Computed values

Crystal; Symmetry; Case; Method; Remark; Result; experiment
La2SnO2; I4/mmm; -; r²SCAN; -; magnetic moment 0.00 μB/atom; -
germanium monosulfide; Pmc21; -; DD-r²SCANH with spin-orbit coupling; -; theoretical band gap E_g 1.15 eV; GeS (orthorhombic): band gap 1.6 eV (indirect)
GaSeBr; P3m1; -; r²SCAN+D4; -; volume 27.5 Å^3/atom; -
CaHf(CN2)3; R3c; -; HSE; -; "theoretical direct gap E_g^dir 4.80 eV; density ρ 3.33 g/cm³; formation energy ΔE_cp relative to the most competing phases 17 meV atom⁻¹"; -
Nb2BC; Cmcm; -; r²SCAN+rVV10; -; volume 11.5 Å^3/atom; -
Bi2Sb2Te3; R-3m; -; r²SCAN+rVV10; -; "density ρ 7.42 g/cm³; cohesive energy of the solid 2.70 eV/atom; D(E_F) 0.035 per eV per atom"; -
CsLiScIn3; P4/nmm; -; r²SCAN+rVV10; -; formation energy per atom -0.26 eV/atom; -
Heusler LiNi2Ge; Fm-3m; no spin; r²SCAN; -; "modulus of rigidity 44.5 GPa; elastic modulus 121 GPa"; -
Li7VAs4; C2/c; -; r²SCAN+rVV10; -; volume 17.6 Å^3/atom; -
AgTaF8; Cmmm; -; r²SCAN+rVV10; -; "modulus of rigidity 18 GPa; elastic modulus 48 GPa"; -
Cr3Si-type Mo3Sn; -; (310) slab; r²SCAN; -; work function 4.29 eV; -
Lu7InCr12O48; C2; -; r²SCAN; -; formation energy per atom -2.35 eV/atom; -
La5RhSn4; Cmcm; (021) slab; r²SCAN; -; surface energy γ 0.78 J/m²; -
ordered Ga0.5Al1.5O3; Ia-3; neutral Vac_O center; r²SCAN; -; net moment change per monovacancy (ΔM_vac) 0.00 μB; -
Lu3Fe5O12; Ia-3d; -; r²SCAN+U; -; compression modulus 171 GPa; -
Ba4Nd4Cd4OF; I-4; -; r²SCAN+rVV10; "4f moments left out; the magnetic order is undecided"; "max. atomic moment 0.06 μB; spontaneous magnetization 0.04 T; absolute DOS spin polarization at E_F 9 %"; -
InAlCl4; I41/a; -; HSE; -; theoretical band gap E_g 4.91 eV; -
UHf3C4; Cmmm; -; r²SCAN; -; volume 13.2 Å^3/atom; -
LiTlBa2Te3; Cmce; (100) slab; r²SCAN+rVV10; -; surface energy γ 0.35 J/m²; -
Nb2Re; P-3m1; (0001) slab; r²SCAN; -; work function 3.62 eV; -
MgGaAl2; P4/mmm; (112) slab; r²SCAN; -; work function 4.14 eV; -
CaTh4Ge5; I4/m; -; r²SCAN; -; magnetic moment 0.00 μB/atom; -
SrNiGa3; I4mm; -; r²SCAN; -; volume 19.1 Å^3/atom; -
NaMgBi; P-62m; -; r²SCAN; -; "modulus of rigidity 21 GPa; elastic modulus 52 GPa"; -